According to r2SCAN+rVV10, Na3GeSe3 in P2_1/c has an electron effective mass m* of 0.95 m₀.

At the DFT (r2SCAN) level, Sc2MgZr in P4mm shows a mean Bader atomic volume of scandium of 19.8 Å^3, a mean Bader atomic volume of magnesium of 18.8 Å^3 and a mean Bader atomic volume of zirconium of 36.8 Å^3.

At the DFT (r2SCAN) level, Ru2HfSn in P4/mmm shows an imaginary part of the interband dielectric function at 3 eV of 16 and an imaginary part of the interband dielectric function at 5 eV of 16.

At the DFT (r2SCAN) level, Mn3NiPt4 in I4/mmm shows a (ρλ)_max (worst transport axis) of 60.6 ×10⁻¹⁶ Ω m².

At the hybrid DFT (HSE06) level, Ba4La4Cu4O9(BO3)3 in Pmm2 shows a maximum absolute local magnetic moment on Cu (atomic-sphere integration) of 0.53 Bohr magnetons.

According to DFT (r2SCAN), CaTi4Rh5 in P4/mmm has a formation energy of -0.76 eV/atom.

According to DFT (r2SCAN), RuRh4Ga5 in P4/mmm has a volume-normalised absorption cross-section of a small spherical particle in water over 400–700 nm of 15 μm²/μm³ and a volume-normalised absorption cross-section of a small spherical particle in water over 700–1350 nm of 6.9 μm²/μm³.

At the DFT (r2SCAN) level, SrGaN in P4/nmm shows an atomic volume of 18.7 Å³/atom.

According to DFT (r2SCAN), La2PtAg in P2_1/m has a plasma energy of 3.71 eV, a root-mean-square Fermi velocity of 4.10 ×10⁵ m/s, an electrical resistivity times electron MFP of 15.8 ×10⁻¹⁶ Ω m², a minimum plasma frequency of 2.96 eV, an ω_p,max of 4.29 eV and a best-axis ρλ of 12.0 ×10⁻¹⁶ Ω m².

According to r2SCAN+rVV10, CsLiHg2Cl6 in R-3 has a calculated lowest direct energy gap with spin–orbit effects of 3.03 eV.

At the r2SCAN+rVV10 level, Cs2PbAs2S6 in P-3m1 shows a calculated band gap in the presence of spin-orbit coupling of 0.00 eV.

At the DFT (r2SCAN) level, Zr2AgSn in P4/mmm shows a formation energy of -0.32 eV/atom.

According to hybrid DFT (HSE06), PuRuF6 in P-1 has a calculated bandgap of 2.32 eV.

At the DFT (r2SCAN) level, La8CoIn2 in C2/m shows a number of electrons in occupied 5s states per In atom of 1.1, an E_F-referenced center of mass of the occupied In 5s partial DOS of -5.31 eV, a number of electrons in occupied 5p states per In atom of 2.1 and an E_F-referenced center of mass of the occupied In 5p partial DOS of -1.31 eV.

At the DFT (r2SCAN) level, Ti4SnO10 in P-1 shows a Bader partial charge averaged over Ti sites of 2.38 e, a Bader partial charge averaged over Sn sites of 2.63 e and a Bader partial charge averaged over O sites of -1.22 e.

According to DFT (r2SCAN), Zn2In2Sn in P2/m has a calculated bandgap of 0.00 eV.